BaTeH6 [C2] by DFT-PBEsol → volume 13.3 Å³/atom
Ta₄ZnGaC₂ [No. 187] by DFT-r2SCAN → energy of formation -0.52 eV/atom
PbGe₃C₂ [No. 156], on the lattice of SnGe3C2 by DFT-r2SCAN → density of states within about 0.2 eV of the Fermi level 0.110 states/eV per atom
Ag₂TeBr₆ [No. 148], R3 order with 33% unlike pairs by rev-vdW-DF2 → density of states within about 0.4 eV of the Fermi level 0.773 states/eV per atom, energy relative to the R-3 order with 67% unlike pairs 168.2 meV/atom